DFT results

According to MACE-MPA-0 (machine-learned potential), HfSiC2 (space group R3m, no. 160) (-1.2% (0001) biaxial strain) has a volume of 13.2 Å³ per atom.
At the GGA-PBEsol level, NaNO2 (space group Imm2, no. 44) (-0.5% (010) biaxial strain) shows an energy relative to the unstrained cell of 0.257 meV/atom and a mean in-plane stress, positive in tension of -0.261 GPa.